Calculations on Sc2PtGa3 (P3m1) with PBEsol, Reuss's bound at 300 K yield a Reuss lower bound on the bulk modulus at T = 300 K from GGA-PBEsol of 85 GPa. With r2SCAN, we obtain for Na3Ca2TaO6 (Fddd) (temperature: 300) a maximum directional lattice thermal conductivity at 300 K from the Boltzmann transport equation with r2SCAN of 4.69 W/(m K), an isotopically pure average lattice thermal conductivity at 300 K (r2SCAN, BTE) of 4.60 W/(m K), a four-phonon contribution to the total scattering rate of heat-carrying phonons at 300 K (BTE, r2SCAN) of 8 % and a phonon mean free path at which the normalized cumulative κL reaches 0.5 (BTE with r2SCAN, T = 300 K) of 40.7 nm. Calculations on Li2CaCu2As2 (R-3m) with PBEsol yield a magnetic moment per atom of 0.00 μ_B/atom. Calculations on LaP (P63/mmc) with r2SCAN yield a magnetic moment per atom of 0.00 μ_B/atom. Calculations on LiZrGa2 (Fm-3m) with PBEsol yield a mass density of 5.85 g cm⁻³ and a DOS(EF) of 0.52 per eV per atom. Calculations on LiAuI4 (P21/c) with r2SCAN+D4 yield a theoretical electronic band gap of 0.80 eV. Calculations on Rb3PdF5 (P4bm) with r2SCAN yield a magnetic moment per atom of 0.00 μ_B/atom. With PBEsol with the coupling to phonons, we obtain for NaAgIn4Pb (P4/mmm) an electronic specific heat coefficient γ of 13.46 mJ/(mol K²).